Calculated properties

crystal	symmetry	system	functional	remark	result
rhombohedral MgLa2SiO6	R-3, rhombohedral	-3.6% biaxial strain parallel to (0001), zero out-of-plane strain	SCAN	doubtful	directionally averaged hole effective mass (harmonic mean) 1.758 m_0
monoclinic Cs4CdZnGe2	C2/m, monoclinic	biaxial ε_∥ = +3%, (001) plane	GGA-PBEsol	doubtful: the gap is so narrow that the bands may be inverted	directionally averaged hole effective mass (harmonic mean) 0.503 m_0
triclinic C9H9ClN2O2	P-1, triclinic	-	r²SCAN+D3(BJ)-ATM	-	directionally averaged hole effective mass (harmonic mean) 2.820 m_0
tetragonal Cd2GeSe4	I-42m, tetragonal	-	r²SCAN	-	directionally averaged hole effective mass (harmonic mean) 0.766 m_0; E − E(Aem2) -69.62 meV/atom